DFT results

Formula  Symmetry  Functional  Result
O6 Pb1 Si2 Sr1  P4/mmm  MACE-MPA-0 (machine-learned potential)  shear modulus (VRH average) 111.5 GPa; Young's modulus (Voigt–Reuss–Hill average) 276.6 GPa; elastic stiffness coefficient c11 393.5 GPa; elastic stiffness coefficient c12 -7.69 GPa; elastic stiffness coefficient c13 147.8 GPa; elastic stiffness coefficient c33 235.7 GPa
Co4 Fe1  Immm  PET-OMat-S (machine-learned potential)  shear modulus (VRH average) 76.41 GPa; Young's modulus (Voigt–Reuss–Hill average) 200.2 GPa
SnSi2Ge3  P3m1  PET-OMAD-S (machine-learned potential)  shear modulus (VRH average) 32.10 GPa; Young's modulus (Voigt–Reuss–Hill average) 82.52 GPa; elastic stiffness coefficient c11 112.3 GPa; elastic stiffness coefficient c12 41.05 GPa; elastic stiffness coefficient c13 36.15 GPa; elastic stiffness coefficient c33 125.7 GPa
As3 Ga1 In4 Sb2  Cm  MACE-MPA-0+D3(BJ) (machine-learned potential)  shear modulus (VRH average) 19.98 GPa; Young's modulus (Voigt–Reuss–Hill average) 53.05 GPa; maximum phonon frequency at Γ (simulation cell) 239.1 cm-1; ΔE_mix vs. Imm2 In4GaSb5 and Imm2 In4GaAs5 7.069 meV/atom; ν_H 0.328; Vickers hardness (empirical model) 3.017 GPa
C8 Nb5 W3  I4/mmm  PET-OMat-S (machine-learned potential)  shear modulus (VRH average) 157.0 GPa; Young's modulus (Voigt–Reuss–Hill average) 403.9 GPa; maximum phonon frequency at Γ (simulation cell) 656.6 cm-1; ν_H 0.286; polycrystalline P-wave velocity 7.085 km s⁻¹; transverse sound velocity v_t of the polycrystalline aggregate 3.878 km s⁻¹
Al1 In1 S3  R-3  SevenNet-0 (machine-learned potential)  shear modulus (VRH average) 16.45 GPa; Young's modulus (Voigt–Reuss–Hill average) 45.84 GPa; elastic stiffness coefficient c11 120.9 GPa; elastic stiffness coefficient c12 71.22 GPa; elastic stiffness coefficient c13 43.36 GPa; elastic stiffness coefficient c33 98.52 GPa
Ge4 Hf1 Si4 Ti2 Zr1  C222  PET-OMAD-S (machine-learned potential)  shear modulus (VRH average) 86.99 GPa; Young's modulus (Voigt–Reuss–Hill average) 211.0 GPa; maximum phonon frequency at Γ (simulation cell) 374.3 cm-1; ΔE_mix vs. F222 ZrTiGe2Si2 and F222 HfTiGe2Si2 -0.257 meV/atom; ν_H 0.213; polycrystalline P-wave velocity 5.947 km s⁻¹
Se1 Te2 Zn3  Cm  DFT-PBEsol  shear modulus (VRH average) 24.52 GPa; Young's modulus (Voigt–Reuss–Hill average) 63.88 GPa; ν_H 0.302
PbSiGe2  R3m  PET-MAD-S 1.6 (machine-learned potential)  shear modulus (VRH average) 27.98 GPa; Young's modulus (Voigt–Reuss–Hill average) 71.78 GPa; elastic stiffness coefficient c11 92.50 GPa; elastic stiffness coefficient c12 35.65 GPa; elastic stiffness coefficient c13 32.74 GPa; elastic stiffness coefficient c33 108.7 GPa
Ba1 Nb2 O6 Sr1  Fm-3m  SevenNet-l3i5 (machine-learned potential)  shear modulus (VRH average) 74.18 GPa; Young's modulus (Voigt–Reuss–Hill average) 194.1 GPa; maximum phonon frequency at Γ (simulation cell) 648.3 cm-1; ΔE_mix vs. Pm-3m SrNbO3 and Pm-3m BaNbO3 3.176 meV/atom; ν_H 0.309; polycrystalline P-wave velocity 6.685 km s⁻¹
Cd2 Se1 Te1  P-4m2  optB88-vdW  shear modulus (VRH average) 12.49 GPa; Young's modulus (Voigt–Reuss–Hill average) 34.03 GPa; maximum phonon frequency at Γ (simulation cell) 163.5 cm-1; ΔE_mix vs. F-43m CdTe and F-43m CdSe 12.41 meV/atom; ν_H 0.363; polycrystalline P-wave velocity 3.277 km s⁻¹
Br1 Cl1 H6 Li8 O6  Pm  SevenNet-0 (machine-learned potential)  shear modulus (VRH average) 10.70 GPa; Young's modulus (Voigt–Reuss–Hill average) 26.81 GPa; maximum phonon frequency at Γ (simulation cell) 3658 cm-1; ΔE_mix vs. P21/m Li4H3O3Br and P21/m Li4H3O3Cl 1.240 meV/atom; ν_H 0.253; polycrystalline P-wave velocity 4.335 km s⁻¹
Ge3SnSi2N8  C2  DFT-PBEsol  shear modulus (VRH average) 96.19 GPa; Young's modulus (Voigt–Reuss–Hill average) 248.1 GPa; maximum phonon frequency at Γ (simulation cell) 916.3 cm-1; ΔE_mix vs. C2 Ge3Si3N8 and C2 Ge3Sn3N8 16.82 meV/atom
As2 Ga5 In1 P1 Sb3  Cm  SevenNet-l3i5 (machine-learned potential)  shear modulus (VRH average) 23.56 GPa; Young's modulus (Voigt–Reuss–Hill average) 60.26 GPa; maximum phonon frequency at Γ (simulation cell) 319.9 cm-1; ΔE_mix vs. Cm InGa5As3Sb3 and Cm InGa5P3Sb3 -1.442 meV/atom
Al1 In1 Mg1 O4  R3m  MACE-MPA-0 (machine-learned potential)  shear modulus (VRH average) 66.61 GPa; Young's modulus (Voigt–Reuss–Hill average) 174.6 GPa; elastic stiffness coefficient c11 236.2 GPa; elastic stiffness coefficient c12 119.4 GPa; elastic stiffness coefficient c13 104.1 GPa; elastic stiffness coefficient c33 257.4 GPa
Bi2 Mn1 Se2 Te2  R-3m  PET-OMat-S+D3(BJ) (machine-learned potential)  shear modulus (VRH average) 18.15 GPa; Young's modulus (Voigt–Reuss–Hill average) 46.57 GPa; elastic stiffness coefficient c11 66.38 GPa; elastic stiffness coefficient c12 25.95 GPa; elastic stiffness coefficient c13 24.75 GPa; elastic stiffness coefficient c33 44.71 GPa
Pd1 Pt1 Te2  Pm  PET-OMat-S (machine-learned potential)  shear modulus (VRH average) 16.77 GPa; Young's modulus (Voigt–Reuss–Hill average) 47.10 GPa
Al1 In1 P2  P-4m2  DFT-PBEsol  shear modulus (VRH average) 38.17 GPa; Young's modulus (Voigt–Reuss–Hill average) 98.24 GPa; ΔE_mix vs. F-43m InP and F-43m AlP 10.88 meV/atom; ν_H 0.287; polycrystalline P-wave velocity 5.860 km s⁻¹; transverse sound velocity v_t of the polycrystalline aggregate 3.204 km s⁻¹
Al1 Ga1 Sb2  P-4m2  PET-OMat-S (machine-learned potential)  shear modulus (VRH average) 29.60 GPa; Young's modulus (Voigt–Reuss–Hill average) 73.68 GPa; ΔE_mix vs. F-43m GaSb and F-43m AlSb 1.872 meV/atom; ν_H 0.245; polycrystalline P-wave velocity 4.323 km s⁻¹; transverse sound velocity v_t of the polycrystalline aggregate 2.513 km s⁻¹
Ga1 In3 P3 Sb1  R3m  DFT-PBEsol  shear modulus (VRH average) 30.21 GPa; Young's modulus (Voigt–Reuss–Hill average) 77.83 GPa; maximum phonon frequency at Γ (simulation cell) 308.0 cm-1; ΔE_mix vs. P-43m In3GaP4 and P-43m In3GaSb4 44.58 meV/atom; ν_H 0.288; Vickers hardness (empirical model) 4.561 GPa
W2MoSi6  Fmmm  DFT-PBE  shear modulus (VRH average) 187.0 GPa; Young's modulus (Voigt–Reuss–Hill average) 434.4 GPa
HfNF  Pmn21  SevenNet-0 (machine-learned potential)  shear modulus (VRH average) 50.99 GPa; Young's modulus (Voigt–Reuss–Hill average) 136.1 GPa; ν_H 0.335; polycrystalline P-wave velocity 4.929 km s⁻¹; transverse sound velocity v_t of the polycrystalline aggregate 2.457 km s⁻¹; elastic Debye temperature θ_D 341.7 K
Co1 Mo1 Ti1  Ima2  MACE-MPA-0 (machine-learned potential)  shear modulus (VRH average) 52.36 GPa; Young's modulus (Voigt–Reuss–Hill average) 144.0 GPa; ν_H 0.375; polycrystalline P-wave velocity 5.735 km s⁻¹; transverse sound velocity v_t of the polycrystalline aggregate 2.566 km s⁻¹; elastic Debye temperature θ_D 356.6 K
Ga4Al2AsP5  P1  MACE-MPA-0 (machine-learned potential)  shear modulus (VRH average) 41.94 GPa; Young's modulus (Voigt–Reuss–Hill average) 108.0 GPa; maximum phonon frequency at Γ (simulation cell) 403.1 cm-1; ΔE_mix vs. Cc Ga2AlP3 and Cc Ga2AlAs3 -1.213 meV/atom; ν_H 0.287; Vickers hardness (empirical model) 6.333 GPa